Task: estimate the BLYP result for InAlAsSb (Pmm2, No. 25).
Answer: computed E_gap 0.24 eV

Q: What does HSE06@PBE give for Mo4SeTe7 (Pm)?
A: The computed E_gap is 1.09 eV.

Task: estimate the GW (G0W0 from PBE) result for MgCdZn2O4 (P4/mmm, No. 123) (superlattice period 1 + 1).
Answer: computed E_gap 1.36 eV

Q: What does AM05 give for ordered Zr0.5Ti0.5Ge (Pmn21, No. 31)?
A: The computed E_gap is 0.00 eV.

Q: What does HSE06@PBE give for a 2D sheet of Bi2Te2S (bilayer, parallel stacking, Te over S)?
A: The computed E_gap is 1.03 eV.

Q: What does PBEsol0 give for Si2N2O (Cmc21)?
A: The computed E_gap is 7.05 eV.

Task: estimate the HSE06 result for GaScAs2 (R3m, No. 160).
Answer: computed E_gap 1.41 eV

Q: What does PBE give for NbWMo (Fmm2, No. 42)?
A: The computed E_gap is 0.00 eV.